{"compound": "Sc2InGaO6", "space_group": "R3", "system": "-3% strain along the [0001] axis, no transverse cell relaxation", "method": "PBE", "computed band gap [eV]": 3.41}
{"compound": "ZrTiN2O", "space_group": "Cm", "system": "at 10 GPa", "method": "PBEsol", "mean electron mass [electron masses]": 1.12}
{"compound": "InFeNP", "space_group": "Pmm2", "method": "PBEsol", "lattice constant a [Å]": 3.395, "lattice constant b [Å]": 3.571, "lattice constant c [Å]": 4.989, "density [g/cm³]": 5.920, "mean distance to the nearest neighbour [Å]": 2.006, "shortest distance from Fe to its first shell of neighbours [Å]": 1.826}
{"compound": "CsPbBr2I", "space_group": "Amm2", "method": "MS2", "computed smallest direct gap [eV]": 1.467}